{"formula": "La2 Lu1 O6 Y1", "sg": "No. 156", "case": "(11-20) facet, thickness t = 7.6 Å", "xc": "WC", "E_vac − E_VBM [eV]": 3.96}